Crystal; Space group; System; Theory; Remark; Result
D019 WIr3; P63/mmc; Cr substituting for W, 1 in 6; r2SCAN; -; "near-Fermi-level density of states (DOS, window half-width ≈ 0.4 eV) 0.609 states/eV per atom; M_tot per cell 0.001 μ_B; largest local spin magnetic moment μ_spin 0.002 μ_B"
Pt₄Au₅; I4/mmm, #139; -; r2SCAN; -; theoretical VBM–CBM gap 0.00 eV
ordered PtSe₁.₆Te₀.₄; P3̄m1, #164; neutral Se-on-Pt antisite (Se_Pt) (site 2 of 3), 45-atom cell, from the pure elements; PET-OMAD-S (machine-learned potential); doubtful: it includes the strain energy of another functional's geometry; energy of formation 1.53 eV
MgZnSSe; P6₃mc, #186; neutral missing Mg atom (V_Mg), 32-atom cell; HSE06; doubtful: the moment doesn't fit the electron count, so bands are partly filled on this k-mesh; "theoretical largest eigenvalue gap in the neighborhood of the Fermi level 2.570 eV; theoretical energy gap between occupied and unoccupied states 0.000 eV; M_tot per cell 1 μ_B; largest local spin magnetic moment μ_spin 0.249 μ_B"